ωB97M-V/SMD//B3LYP-D4 with no outer waters gives [VO(C6H4O2)(H2O)3](aq) (distorted octahedral, doublet, ligand bound by 2 phenolic O; ligand, in any protonation state: catecholate) a lowest Wiberg bond order from V to the ligand's phenolic O of 0.57, a highest Wiberg bond order from V to the ligand's phenolic O of 0.58, a WBI(V–O_oxo) of 1.95, a minimum V–water Wiberg bond order of 0.12 and a highest Wiberg bond index (WBI) between V and a coordinated water molecule of 0.28.